Simulation summary

Compound  Space group  Case  Method  Result
monoclinic TaTe2  C2/m  -1.5% biaxial strain in the (001) plane, other dimensions held  r²SCAN+D3(BJ)  average nearest-neighbor distance 2.728 Å; shortest bond length from Ta to its first coordination sphere 2.659 Å; distance from Ta to its farthest first-shell neighbor 2.902 Å
ordered SnS1.75Se0.25  R3m  +3.6% biaxial strain in the (0001) plane, other dimensions held  DFT (PBEsol)  average nearest-neighbor distance 2.603 Å; shortest bond length from Se to its first coordination sphere 2.733 Å; distance from Se to its farthest first-shell neighbor 2.733 Å